Cu₂₃In₆ (space group Fm-3m) | r²SCAN | net moment 0.00 μB/atom
ordered HgTe₀.₇₅S₀.₂₅ (space group I-42m) | r2SCAN+rVV10 | net moment 0.00 μB/atom
Pd₁₅P₂ (space group R-3) | r²SCAN | net moment 0.00 μB/atom
SrZnOSe (space group P6₃mc) | r²SCAN | net moment 0.00 μB/atom